Compound & Space group & Method & ΔE$_{f}$ [eV/atom] \\
\hline
MgZn3S4 & C2/m & r2SCAN+rVV10+SOC & -0.99 \\